Computed values

CsRbSe (P4/mmm) | r2SCAN+rVV10 | density ρ 3.63 g/cm^3 | decomposition energy ΔE_d (compound minus competing phases) 13 meV atom⁻¹ | cohesion energy 2.72 eV atom⁻¹
Rb3CoF6 (C2/m), element: Co | PBEsol+U+V | mean Hubbard parameter U from linear-response calculations 5.42 eV | mean extended Hubbard parameter V for metal–ligand pairs (linear response) 1.54 eV | d-orbital contribution to the valence band maximum from PBEsol+U+V 20 %
AgBa2GaO5 (P4/mmm) | r²SCAN | cell volume per atom 14.4 A^3/atom
Co2Li (Fd-3m) | PBE | formation energy 0.17 eV atom⁻¹
Cr3NRh (P-4m2) | PBEsol | net magnetization 0.03 Bohr magnetons per atom
Nb2SSe3 (P3m1) | r2SCAN+D4 | density ρ 5.68 g/cm^3 | N(E_F) 0.34 per eV per atom
CsI2Na (P4/nmm) | HSE06 | cell volume per atom 49.4 A^3/atom
LuCo2Cr3S8 (R-3m) | r²SCAN | largest atomic magnetic moment 2.69 μ_B | J_s 0.14 T | min(E_non-FM) − E_FM -73 meV per magnetic atom